Simulation summary

HfTaRu₂ in Fm3̄m; DFT (r2SCAN); optical dielectric constant (real part, 633 nm) 13; ε″(633 nm) 15
V₃N₂ in R3̄c; DFT (r2SCAN); optical dielectric constant (real part, 633 nm) -1.7; ε″(633 nm) 26